crystal & space group & case & functional & elastic shear modulus [GPa] & Young's modulus [GPa] & measured \\
\hline
Co$_{6}$GaIn$_{3}$Rh$_{2}$Ti$_{4}$ & R-3m & - & r2SCAN & 84 & 216 & - \\
Mg$_{3}$MoO$_{6}$ & R3 & - & r2SCAN & 79 & 202 & - \\
NiAs-type AlP & P6$_{3}$/mmc & - & r2SCAN+rVV10 & 58 & 149 & - \\
CsCr2OsO6 & P312 & - & r2SCAN+U & 25 & 65 & - \\
B$_{8}$TiV$_{3}$ & P6/mmm & - & r2SCAN & 259 & 598 & - \\
P$_{2}$S$_{4}$Se & C2/c & - & r2SCAN & 5 & 13 & - \\
FFe$_{3}$NiO$_{5}$ & C2 & - & r2SCAN+U & 79 & 208 & - \\
ReN2 & P21/c & - & r2SCAN & 271 & 665 & - \\
Fe$_{12}$Ga$_{5}$GeV$_{6}$ & Cmmm & - & r2SCAN & 96 & 240 & - \\
CoNi & P-6m2 & - & r2SCAN & 103 & 268 & CoNi (fcc, Fm-3m): shear modulus 69.6 GPa, Young's modulus 183.4 GPa (tensile test) \\
Mg$_{4}$Se$_{3}$Te & R3m & - & r2SCAN+rVV10 & 16 & 43 & - \\
As$_{3}$V$_{4}$ & Cmcm & no spin & r2SCAN & 81.3 & 210 & - \\
H$_{6}$LaY$_{2}$ & P4/mmm & - & r2SCAN & 50 & 124 & - \\
B$_{2}$NiO$_{4}$ & C2/c & - & r2SCAN+U & 89 & 226 & - \\
Ti15Mn8Co8Ga & I4mm & - & r2SCAN & 83 & 214 & - \\
C$_{2}$Cr$_{4}$GaIn & P-6m2 & - & r2SCAN & 87 & 209 & - \\
MoN$_{4}$Ti$_{3}$ & Pm-3m & - & r2SCAN & 167 & 425 & - \\
Sc3MoN4 & C2 & - & r2SCAN & 155 & 380 & - \\
Fe$_{10}$Mo$_{2}$Sm & Immm & - & r2SCAN & 73 & 189 & - \\
BaMgSb2 & Pnma & - & r2SCAN+rVV10 & 25 & 61 & - \\
Zn2MnO3 & Cm & - & r2SCAN+U & 35 & 97 & - \\
rock salt LaO & - & - & r2SCAN & 66 & 170 & - \\
P$_{4}$S$_{3}$ & R3m & - & r2SCAN+rVV10 & 8 & 19 & - \\
FeCoPt2 & P4/mmm & - & r2SCAN & 96 & 252 & - \\